{"formula": "trimethyl(pyrrolidino)silane adsorbed on hydroxylated monoclinic ZrO2(-111), with 4.5 bridging OH per nm²", "case": "coverage 0.75 per nm², intact", "xc": "r2SCAN+rVV10", "shortest H-Zr bond length between adsorbate and surface [Å]": 2.67, "O-H(surf)···N hydrogen bond length (shortest, H···N) [Å]": 1.76, "maximum change in Si–N bond length upon adsorption [Å]": 0.032, "maximum change in C–N bond length upon adsorption [Å]": 0.022, "maximum adsorption-induced C–C bond length change [Å]": -0.011}